Crystal & System & Method & Remark & Result \\
\hline
free-standing (100) film of 6 cation layers cut from body-centred tetragonal (P42/mnm) GaN & indices based on a 5.5 × 5.5 × 3.2 Å unit cell, bare surfaces & r2SCAN+rVV10 & not checked against measurements & ⟨d$_{M}$–N⟩ for surface μ_3-N 1.85 Å; Bader partial charge averaged over surface nitrogen atoms bridging 3 cations -1.56 e; ⟨d$_{M}$–N⟩ for surface μ_4-N 1.95 Å; Bader partial charge averaged over surface nitrogen atoms bridging 4 cations -1.61 e \\
4-cation-layer rutile (P42/mnm) SnO$_{2}$(110) slab in vacuum & 2×1 supercell, 2 × (NH substituted for O) per 43 Å² cell on each surface & r2SCAN+rVV10 & not checked against measurements & ⟨d$_{M}$–N⟩ for surface μ_3-N 2.05 Å; Bader partial charge averaged over surface nitrogen atoms bridging 3 cations -1.51 e; average M–NH$_{2}$ bond length for surface NH$_{2}$ coordinated to 2 cations 2.17 Å; average Bader charge of surface NH$_{2}$ bonded to 2 cations -0.49 e; ⟨d$_{M}$–O⟩ for surface μ_2-O 1.99 Å; Bader partial charge averaged over surface oxygen atoms bridging 2 cations -1.25 e \\
freestanding (0001)-oriented film of wurtzite AlN (P63mc, 2 cation layers thick) & 2×2 cell, with 3 × (OH⁻ added on the positive face and H⁺ added on the negative face) per 33 Å² cell, faces named by its polarization as cut & r2SCAN+rVV10 & not checked against measurements; the film left that phase as it relaxed, and what it became depends on the search; the phase may yet survive in DFT & mean d(M–N_3c) at the P⁻ surface 1.80 Å; average net Bader charge of N with 3 cation neighbors at the P− surface -2.35 e; average bond length of NH coordinated to 3 cations on the negatively polarized surface 1.91 Å; mean atoms-in-molecules (AIM) charge of NH shared by 3 cations on the negatively poled face -1.63 e \\
a free-standing (110) film of 8 cation layers cut from monoclinic (P21/c) HfO2 & with 1 × (3 O replaced by 2 N) on each face per 38 Å² cell & r2SCAN+rVV10 & not checked against measurements & ⟨d$_{M}$–N⟩ for surface μ_3-N 2.14 Å; Bader partial charge averaged over surface nitrogen atoms bridging 3 cations -1.75 e; ⟨d$_{M}$–O⟩ for surface μ_3-O 2.10 Å; Bader partial charge averaged over surface oxygen atoms bridging 3 cations -1.31 e \\
isolated TiO$_{2}$(112) slab of 6 cation layers cleaved from bulk anatase (I41/amd) & 2 N substituted for 3 O, 1× per 29 Å² surface cell on each side & r2SCAN+rVV10 & not checked against measurements & ⟨d$_{M}$–N⟩ for surface μ_3-N 1.95 Å; Bader partial charge averaged over surface nitrogen atoms bridging 3 cations -1.29 e; ⟨d$_{M}$–N⟩ for surface μ_4-N 2.07 Å; Bader partial charge averaged over surface nitrogen atoms bridging 4 cations -1.55 e; ⟨d$_{M}$–O⟩ for surface μ_2-O 1.85 Å; Bader partial charge averaged over surface oxygen atoms bridging 2 cations -1.07 e \\
4-cation-layer rutile (P42/mnm) GeO$_{2}$(110) slab in vacuum & 2×1 supercell, 2 × (NH substituted for O) per 36 Å² cell on each surface & r2SCAN+rVV10 & not checked against measurements & ⟨d$_{M}$–N⟩ for surface μ_3-N 1.86 Å; Bader partial charge averaged over surface nitrogen atoms bridging 3 cations -1.54 e; average M–NH$_{2}$ bond length for surface NH$_{2}$ coordinated to 2 cations 1.97 Å; average Bader charge of surface NH$_{2}$ bonded to 2 cations -0.46 e; ⟨d$_{M}$–O⟩ for surface μ_2-O 1.80 Å; Bader partial charge averaged over surface oxygen atoms bridging 2 cations -1.26 e \\